DFT results

Hf3ZrSb2As2 (P3m1) by r²SCAN -> calculated bandgap energy 0.00 eV
BaMg4Au2 (P42/mnm) by r²SCAN -> L* value 88, color coordinate a* -2, CIELAB b* (+ yellow, − blue) 2, CIELAB chroma 3